DFT results

Fe2IrTcO8 (C2) / r2SCAN / net magnetic moment 0.7 μB/atom